When AlYSrSe4 (space group P21/m, no. 11) is calculated with r2SCAN+rVV10, the closest Al–Se contact distance is 2.33 Å, the closest Y–Se contact distance is 2.86 Å and the closest Sr–Se contact distance is 2.99 Å.
We ran r2SCAN+rVV10 on C8H12Cl6N6O2Sn (space group P-1) and found that its closest N–H contact distance is 1.02 Å, its closest C–H contact distance is 1.08 Å, its closest C–O contact distance is 1.22 Å, its closest C–N contact distance is 1.32 Å, its closest H–Cl contact distance is 2.20 Å and its closest Sn–Cl contact distance is 2.44 Å.
We ran r2SCAN on RhFeCa (space group Imma, no. 74) and found that its d_NN(Fe–Fe) is 2.58 Å, its closest Fe–Rh contact distance is 2.63 Å and its closest Ca–Fe contact distance is 3.02 Å.
We ran r2SCAN on Fe7Sc4Ge6 (space group Im-3m, no. 229) and found that its closest Fe–Ge contact distance is 2.46 Å and its closest Sc–Fe contact distance is 2.81 Å.
When Na2CaNpBr8 (space group P2/m) is calculated with r2SCAN+U, the closest Np–Br contact distance is 2.76 Å, the closest Ca–Br contact distance is 2.78 Å and the closest Na–Br contact distance is 2.83 Å.
When AlNi3Fe (space group C2/m, no. 12) is calculated with r2SCAN, the closest Fe–Ni contact distance is 2.43 Å, the d_NN(Ni–Ni) is 2.44 Å and the closest Ni–Al contact distance is 2.45 Å.
We ran r2SCAN on MgZr3Zn4 (space group I4/mmm) and found that its closest Mg–Zn contact distance is 2.82 Å and its closest Zr–Zn contact distance is 2.82 Å.
When Ga4Pd3La2Si (space group P-4m2, no. 115) is calculated with r2SCAN, the closest Pd–Ga contact distance is 2.48 Å, the closest Ga–Si contact distance is 2.57 Å and the closest La–Ga contact distance is 3.30 Å.
When SnNpK2Cl8 (space group P2/m, no. 10) is calculated with r2SCAN+U, the closest Np–Cl contact distance is 2.60 Å, the closest Sn–Cl contact distance is 2.69 Å and the closest K–Cl contact distance is 3.00 Å.
When HgMgS2 (space group P3m1, no. 156) is calculated with r2SCAN, the closest Hg–S contact distance is 2.41 Å and the closest Mg–S contact distance is 2.49 Å.
When Sr2GeAsP (space group P21/m) is calculated with r2SCAN+rVV10, the closest Ge–As contact distance is 2.42 Å, the closest Ge–P contact distance is 2.44 Å, the closest Sr–P contact distance is 3.09 Å and the closest Sr–Ge contact distance is 3.14 Å.
We ran r2SCAN on Ra3In2UO9 (space group P-3m1) and found that its closest U–O contact distance is 2.09 Å, its closest In–O contact distance is 2.12 Å and its closest Ra–O contact distance is 2.91 Å.
When Y2Cu3AuAl4 (space group P-4m2) is calculated with r2SCAN, the closest Cu–Al contact distance is 2.37 Å, the closest Au–Al contact distance is 2.51 Å and the closest Y–Cu contact distance is 3.17 Å.
When FeYF6 (space group R-3, no. 148) is calculated with r2SCAN+U, the closest Fe–F contact distance is 1.94 Å and the closest Y–F contact distance is 2.18 Å.
When LiBi2Cl7 (space group P-1) is calculated with r2SCAN+rVV10, the closest Li–Cl contact distance is 2.40 Å and the closest Bi–Cl contact distance is 2.56 Å.
We ran r2SCAN+rVV10 on SnPuBr5 (space group P21/m, no. 11) and found that its closest Pu–Br contact distance is 2.87 Å and its closest Sn–Br contact distance is 2.88 Å.
When V8MgO20 (space group Pm, no. 6) is calculated with r2SCAN+U+rVV10, the closest V–O contact distance is 1.57 Å and the closest Mg–O contact distance is 1.96 Å.
We ran r2SCAN+rVV10 on Ba2CN2Br2 (space group C2/m, no. 12) and found that its closest C–N contact distance is 1.23 Å, its closest Ba–N contact distance is 2.78 Å and its closest Ba–Br contact distance is 3.25 Å.
We ran r2SCAN+rVV10 on PdSrTe (space group I41md, no. 109) and found that its closest Pd–Te contact distance is 2.64 Å and its closest Sr–Pd contact distance is 3.39 Å.
When Co3Ga2Al2 (space group R-3m) is calculated with r2SCAN, the closest Co–Al contact distance is 2.41 Å and the closest Co–Ga contact distance is 2.42 Å.
When CoFe (space group P4mm, no. 99) is calculated with r2SCAN, the closest Fe–Co contact distance is 2.43 Å.
When Ce2LaNa3Se6 (space group C2/m, no. 12) is calculated with r2SCAN+rVV10, the closest Ce–Se contact distance is 2.98 Å, the closest La–Se contact distance is 3.00 Å and the closest Na–Se contact distance is 3.04 Å.
We ran r2SCAN on In2Hf8C3N3 (space group P-3m1, no. 164) and found that its closest Hf–C contact distance is 2.21 Å, its closest Hf–N contact distance is 2.25 Å and its closest Hf–In contact distance is 3.08 Å.
We ran r2SCAN+rVV10 on β-CsSb (space group P21/c) and found that its d_NN(Sb–Sb) is 2.85 Å and its closest Cs–Sb contact distance is 3.78 Å.
When Zn2AuAg3Mg3 (space group P-62m, no. 189) is calculated with r2SCAN, the closest Mg–Au contact distance is 2.71 Å, the closest Mg–Zn contact distance is 2.77 Å and the closest Ag–Zn contact distance is 2.84 Å.
When Ca4LaGa5 (space group P4/mmm) is calculated with r2SCAN, the closest Ca–Ga contact distance is 3.15 Å and the closest La–Ga contact distance is 3.25 Å.
When TiHfBa2Se6 (space group R-3m, no. 166) is calculated with r2SCAN+rVV10, the closest Ti–Se contact distance is 2.50 Å, the closest Hf–Se contact distance is 2.59 Å and the closest Ba–Se contact distance is 3.58 Å.
We ran r2SCAN+rVV10 on BiPt2Te (space group P-3m1, no. 164) and found that its closest Pt–Te contact distance is 2.67 Å, its d_NN(Pt–Pt) is 2.72 Å and its closest Pt–Bi contact distance is 2.73 Å.
When Al2Cu4VSc (space group P4/mmm, no. 123) is calculated with r2SCAN, the closest Cu–Al contact distance is 2.58 Å, the closest V–Cu contact distance is 2.58 Å and the closest Sc–Cu contact distance is 2.65 Å.
When Zn4CoZr (space group Pmma, no. 51) is calculated with r2SCAN, the closest Co–Zn contact distance is 2.32 Å, the closest Zr–Co contact distance is 2.42 Å and the d_NN(Zn–Zn) is 2.54 Å.
When V2EuK3O8 (space group P21/m, no. 11) is calculated with r2SCAN, the closest V–O contact distance is 1.67 Å, the closest Eu–O contact distance is 2.31 Å and the closest K–O contact distance is 2.55 Å.
We ran r2SCAN on VAlAsO (space group P4/nmm) and found that its closest Al–O contact distance is 1.95 Å and its closest V–As contact distance is 2.50 Å.